Calculated properties

| formula | symmetry | case | method | remark | result |
|---|---|---|---|---|---|
| AgAu2RhMg4 | R-3m | Mg-site Ca (next to 3 Ag, 4 Au, 6 Mg and 1 Rh), site fraction 1/16 | HSE | - | substitutional energy 0.57 eV |
| CuLa2CsSe4 | Cmcm | neutral Cs vacancy, pure-element reservoirs, 32-atom supercell | r2SCAN+D3(BJ)-ATM | doubtful: it includes the strain energy of another functional's geometry | energy of formation 3.68 eV |
| rock-salt indium nitride | Fm-3m | In-site Ag, site fraction 1/16 | HSE | - | computed electronic gap between occupied and empty levels 0.000 eV |
| Li3RhH4 | Cmcm | Pt substituting for Rh, 1 in 8 | r²SCAN | doubtful: two programs disagree under PBEsol | cell parameter a 3.807 Å |
| ZnBeSiGeAs4 | C2 | - | DFT-LDA | doubtful: it includes the strain energy of another functional's geometry | ΔE_mix vs. C2 BeZnSi2As4 and C2 BeZnGe2As4 0.998 meV per atom |
| SnSi7Ge8 | P-4m2 | Si-site B (site 3 of 4), site fraction 1/14 | r²SCAN | - | cell parameter a 3.920 Å; cell length c 22.48 Å; mean dopant–neighbour distance over the 4 closest atoms 2.147 Å; ΔV_atom/V_atom -2.494 % |
| MnScLi2S4 | P2/m | Sc-site Ti, site fraction 1/4 | r2SCAN+rVV10 | - | average DOS within approximately ±0.4 eV of the Fermi level 0.198 states/eV per atom; DOS spin polarization near E_F 99.04 %; total magnetization of the cell 17 μB; largest atomic spin magnetic moment 4.032 μB |
| NbKRb2O4 | I-42m | neutral interstitial H, 32-atom supercell | GGA-PBEsol | doubtful | total magnetization of the cell 0.185 μB; largest atomic spin magnetic moment 0.006 μB |
| Sn3Nb4 | I4/mmm | - | GGA-PBEsol | - | min. optical phonon freq. at Γ (imag. as negative) 74.54 cm^-1 |
| GeIn2Te4 | C2/m | - | rev-vdW-DF2 | - | computed electronic band gap 0.00 eV |
| Ti4Si5Ge3 | Cm | - | GGA-PBEsol | doubtful: the average over energy may be far from the value at the Fermi level itself, and can even change the other way | average DOS within approximately ±0.4 eV of the Fermi level 0.307 states/eV per atom |
| In2Ca2Sr2N | I4_1/amd | (1 1 0) surface plane, 9.1 Å thick | GGA-PBEsol | - | work function φ 2.61 eV |
| AlIn5N5As | P3m1 | neutral In self-interstitial, pure-element reservoirs, 36-atom supercell | DFT-LDA | doubtful: it includes the strain energy of another functional's geometry | energy of formation 0.57 eV |
| In2ScYN4 | P2_1/m | Y-site Sr, site fraction 1/4 | HSE | - | substitutional energy 4.43 eV |
| TiFeNiAl | F-43m | - | GGA-PBEsol | - | average DOS within approximately ±0.4 eV of the Fermi level 0.745 states/eV per atom; DOS spin polarization near E_F 4.21 %; largest atomic spin magnetic moment 0.186 μB |
| MoNb2Ta2P5 | P-6m2 | neutral Ta self-interstitial, 30-atom supercell | HISS | - | average DOS within approximately ±0.4 eV of the Fermi level 0.271 states/eV per atom |